A nitrogen-for-oxygen substitution next to a hafnium-for-germanium substitution in alpha-quartz GeO₂ (P3₁21, no. 152) (charge +1, spin 1, about C1 symmetry, nucleus: N with 1 Ge at 1.90 Å and 1 Hf at 2.35 Å, part of the defect and with the most spin) was studied in PBEsol on HSE06 geometries, where its ¹⁴N isotropic hyperfine coupling constant equals 18.0 MHz, its ¹⁴N dipolar HFCC A_dip (A∥ = A_iso + 2A_dip) equals -20.7 MHz, its quadrupolar coupling constant CQ for nitrogen-14 equals -3.24 MHz and its site spin magnetisation (Voronoi-cell integration) equals 1.778 electrons.
Within r2SCAN+rVV10, Pb-alloyed BaTiO₃ perovskite with 4 Pb on the Ba sublattice per 8 formula units (single SQS, zero stress, space group P42mc) (remark: not checked against measurements) is found to have a Δr_max(O) from the ideal site of 0.06 Å.